formula & symmetry & system & method & remark & result \\
\hline
pre-reactive complex for the protonolysis reaction Hf(NH$_{2}$)F$_{3}$ + NH$_{3}$ → Hf(NH$_{2}$)$_{2}$F$_{2}$ + HF in the gas phase & - & singlet state & ωB97X-D3(BJ) & - & entropy at 298 K and 1 bar relative to the separated reactants -146.3 J/(mol K); total Hirshfeld charge on the first reactant's atoms -0.27 e \\
zinc-blende AsGa & - & $\mathrm{V_{As}}$-$\mathrm{Zn_{Ga}}$, M$_{tot}$ = 1 μ_B at q = -1, M$_{tot}$ = 0 μ_B at q = -2 & HISS & one charge is never the lowest (negative U); the carrier moves to other atoms on the way, and a lower barrier may exist; one vibration describes it poorly; such barriers missed their lab check, and real ones can be far lower & Marcus capture barrier (hole capture at charge -2) 0.24 eV \\
quartz (O$_{2}$Si) & P3$_{2}$21, #154 & $\mathrm{N_{O}}$-$\mathrm{Al_{Si}}$, most favourable atomic arrangement for each defect charge & r2SCAN meta-GGA & depends on the cell's size; not checked against measurements & relaxation volume (charge +1, Fermi level at the valence band top) -2.3 Å³; relaxation volume (charge +1, Fermi level at the conduction band bottom) 12.6 Å³ \\
CF$_{4}$ adsorbed on aminated monoclinic HfO$_{2}$ (001) with surface densities of 3.8 bridging NH$_{2}$ and 3.8 bridging OH per nm² & - & molecularly adsorbed at 0.95 per nm² & r2SCAN+rVV10 & the surface is metastable, as it has a lower form & net Bader charge on the adsorbate -0.03 e; vacuum level shift on adsorption -0.07 eV \\